First-principles data

YAl7N8 (Cm)
functional: r²SCAN
remark: signs depend on the cell's orientation
linear EO (Pockels) coefficient r51: 0.16 pm/V
linear EO (Pockels) coefficient r31: -0.06 pm/V
linear EO (Pockels) coefficient r62: -0.03 pm/V
linear EO (Pockels) coefficient r53: 0.00 pm/V

GaAl7N8 (Cm, no. 8)
functional: r²SCAN
remark: signs depend on the cell's orientation
linear EO (Pockels) coefficient r53: 0.41 pm/V
linear EO (Pockels) coefficient r62: 0.41 pm/V

Ho2Be2SiO7 (P-421m)
functional: r²SCAN
remark: signs depend on the cell's orientation
linear EO (Pockels) coefficient r41: -0.20 pm/V
linear EO (Pockels) coefficient r63: -0.09 pm/V

CuAlSeS (I212121, no. 24)
functional: r²SCAN
remark: signs depend on the cell's orientation
linear EO (Pockels) coefficient r41: 0.40 pm/V
linear EO (Pockels) coefficient r52: 0.39 pm/V
linear EO (Pockels) coefficient r63: 0.33 pm/V

GaSiAsSe (P3m1, no. 156)
functional: r2SCAN and r2SCAN+rVV10
remark: signs depend on the cell's orientation
linear EO (Pockels) coefficient r33: 0.09 pm/V

AgCuAl2Se4 (I-42m, no. 121)
functional: r²SCAN
remark: signs depend on the cell's orientation
linear EO (Pockels) coefficient r63: -0.17 pm/V
linear EO (Pockels) coefficient r41: 0.09 pm/V

GeSi (P-6m2, no. 187)
functional: r²SCAN
remark: signs depend on the cell's orientation
linear EO (Pockels) coefficient r22: 0.02 pm/V

BaSi6ON8 (Imm2, no. 44)
functional: r²SCAN
remark: signs depend on the cell's orientation
linear EO (Pockels) coefficient r51: -0.25 pm/V
linear EO (Pockels) coefficient r13: 0.04 pm/V

Al3O3(PO4) (R3m, no. 160)
functional: r²SCAN
remark: signs depend on the cell's orientation
linear EO (Pockels) coefficient r33: -0.27 pm/V

Zn2SiO4 (I-42m, no. 121)
functional: r²SCAN
remark: signs depend on the cell's orientation
linear EO (Pockels) coefficient r63: -0.13 pm/V

CuMg2AlSe4 (I-42m, no. 121)
functional: r²SCAN
remark: signs depend on the cell's orientation
linear EO (Pockels) coefficient r63: 0.19 pm/V
linear EO (Pockels) coefficient r41: -0.10 pm/V

27R-SiC (R3m)
functional: r²SCAN
remark: signs depend on the cell's orientation
linear EO (Pockels) coefficient r33: -0.15 pm/V